Computed values

compound	case	functional	remark	silicon-hydrogen bond length, charge state 0 [Å]	harmonic Si-H stretch frequency at charge 0 [cm⁻¹]	anharmonic ν̃(Si–H) stretch, charge state 0 [cm⁻¹]	harmonic Si-D stretch wavenumber at charge state 0 [cm⁻¹]	anharmonic Si–D stretching-mode wavenumber (q = 0) [cm⁻¹]
Si dangling bond (backed by two Si and one Ge) with added H near the interface of HfO2/SiO2 on Si0.75Ge0.25(001) strained to Si	0.5 Å into the Si0.75Ge0.25 from interface 1, its upper (001) face against SiO2	r2SCAN meta-GGA	one site in one model; this method missed its lab check	1.492	2162	2092	1556	1519